DFT results

PBEsol gives the band of the skeletal bend at B bonded to two Cl and O (one mode per cell) at the reacting site after the step O-H* + BCl3 → O-BCl2* + HCl on α-cristobalite SiO2(101) surface with 4.9 single silanol groups per nm² (simulation cell of 1.6 nm²) (remark: not checked against measurements; the product may have lower forms; less sure, as it couples to atoms that were held) an integrated IR absorption intensity per cell, polarised along the surface normal of 0.1 km/mol.